Simulation summary

Q: What does r2SCAN meta-GGA give for LaNi<sub>2</sub>Cu<sub>4</sub> [I4/mmm, no. 139]?
A: The real relative permittivity (n² − k²) at 633 nm is -2.2 and the imaginary dielectric function ε<sub>2</sub>(633 nm) is 17.

Q: What does r2SCAN meta-GGA give for Ba<sub>2</sub>AgZn<sub>6</sub>Al [C2/m, no. 12]?
A: The real relative permittivity (n² − k²) at 633 nm is -13 and the imaginary dielectric function ε<sub>2</sub>(633 nm) is 17.

Task: estimate the r2SCAN meta-GGA result for Ta2Nb5Pd2 [P-1].
Answer: real relative permittivity (n² − k²) at 633 nm -9.2 and imaginary dielectric function ε<sub>2</sub>(633 nm) 25

Task: estimate the r2SCAN meta-GGA result for ZrTiCo<sub>2</sub> [Cmcm, no. 63].
Answer: real relative permittivity (n² − k²) at 633 nm 11 and imaginary dielectric function ε<sub>2</sub>(633 nm) 19

Task: estimate the r2SCAN meta-GGA result for SrPdCuAl5 [Imm2].
Answer: real relative permittivity (n² − k²) at 633 nm 1.2 and imaginary dielectric function ε<sub>2</sub>(633 nm) 25

Q: What does r2SCAN meta-GGA give for Ir<sub>2</sub>ErSi<sub>2</sub> [I4/mmm, no. 139]?
A: The real relative permittivity (n² − k²) at 633 nm is 2.5 and the imaginary dielectric function ε<sub>2</sub>(633 nm) is 16.

Task: estimate the r2SCAN meta-GGA result for V<sub>4</sub>GeC<sub>2</sub> [Cmcm, no. 63].
Answer: real relative permittivity (n² − k²) at 633 nm -1.5 and imaginary dielectric function ε<sub>2</sub>(633 nm) 20

Q: What does r2SCAN+rVV10 give for Ca<sub>4</sub>Te<sub>3</sub> [R-3m, no. 166]?
A: The real relative permittivity (n² − k²) at 633 nm is 6.3 and the imaginary dielectric function ε<sub>2</sub>(633 nm) is 2.4.